Simulation summary

Formula; System; Theory; Remark; Result
adsorbed SF6 on bare Mo(110); undissociated, 0.89 molecules/nm²; r²SCAN+rVV10; at best metastable, as a reacted form is lower in r2SCAN+rVV10; "smallest interatomic distance between non-bonded adsorbate F and surface Mo atoms 3.14 angstrom; largest change in S-F bond length on adsorption 0.012 angstrom"
bulk Si (Fd-3m) containing N_Si defects at a site fraction of 1.85% (9.2×10²⁰ cm⁻³); non-SOC calculation, ordered array of charge-neutral dopants, undoped r2SCAN cell parameters, dopant point group 3m; HSE06 on r²SCAN geometries; not checked against measurements; theoretical E_C − E_V of the undoped host 1.149 eV
a-WO3 with 4.1 OH/nm² (W native oxide model); "HfCl4 adsorbed on a full inhibitor layer of (dimethylamino)trimethylsilane (bound by SiMe3(NMe2) + H* → SiC3H9* + C2H7N; 2.7 per nm²), less one molecule per cell,, surface cell area 1.46 nm²"; r²SCAN+rVV10; "not checked against measurements; one patch of a glass that a learned potential made"; E_ads of the molecule (negative = bound) -1.15 eV
non-polar orthorhombic (Pbcn) HfO2 with uncompensated vacancies on 1.56% of the O sites; lattice-matched to the (001) plane of the polar phase at -2% biaxial strain, in its own lowest-energy orientation, Hf32O63 supercell; LDA; not checked against measurements; relative energy (polar Pca2_1 film = 0) 103.3 meV per formula unit
non-crystalline In–Ga–Zn oxide with [In]:[Ga]:[Zn] = 10:1:1; "In atom (bonded to 5 O; 3.63 Å from the defect) at an O vacancy holding one H (charge +1; as H on metal; the missing O was bonded to 3 In; nearest metals In at 2.1 Å, In at 2.2 Å, In at 2.3 Å, In at 3.5 Å and In at 3.8 Å)"; r2SCAN; "such values missed their lab check, which had only other elements; a learned potential made the glass"; "¹¹⁵In quadrupolar coupling constant C_Q -144 MHz; quadrupolar asymmetry 0.62"
pair of neutral Kr and Te atoms in vacuum; lowest electronic state found, positive when Te carries the partial positive charge; scalar-relativistic r²SCAN; -; "dipole moment at R = 3.5 Å -0.45 D; dipole moment at R = 3.75 Å -0.28 D"
pair of neutral Nb and Hf atoms in vacuum; state: lowest found, energy reference: free atoms; scalar-relativistic PBE0; "not checked against measurements; lacks spin-orbit coupling, which matters here"; "interatomic potential energy U(r) at r = 1.8 Å 0.304 eV; interatomic potential energy U(r) at r = 2 Å -2.187 eV; interatomic potential energy U(r) at r = 2.2 Å -2.663 eV"
Si(111) with every top Si atom bearing a single H; etch step (*Si)GeCl3 + Cl2(g) → *SiCl + GeCl4(g) (Cl2 breaking the last Ge-Si back bond), 1.15 nm² supercell; HSE06-D3(BJ)//r²SCAN+rVV10; not checked against measurements; "adsorption energy before reaction (negative if bound) -0.32 eV; energy change of reaction, separated reactants to products after desorption -2.34 eV"